HSE06 hybrid DFT predicts that the nitrogen vacancy with an added hydrogen atom near the interface of Si3N4 deposited on the polar faces of GaN (Si3N4/GaN interface 1, gallium-polar (0001) orientation of the GaN, 1.4 Å into the GaN) (remark: one site in one model; the passivant doesn't stay bonded at the defect; its depth differs with its charge; not checked against measurements) has a H binding energy (positive if bound) relative to interstitial H 4.9 Å into GaN, Fermi level at the GaN VBM of 0.09 eV and an energy to release H into an interstitial site 4.9 Å into GaN, Fermi level mid-gap in GaN of 0.76 eV.